First-principles data

1. CFI-framework SiO$_{2}$ at 250 K and 1 bar, 10% CF4 in N2: our DFT code (PBE-D4) selectivity 34.9
2. cancrinite-type AlPO$_{4}$ at 5 bar and 350 K, 10% SF6 in N2: VASP (PBE-D3) selectivity 188